Simulation summary

HSE06 hybrid DFT gives Cd6Ni (R-3) a formation energy per atom of 0.05 eV/atom.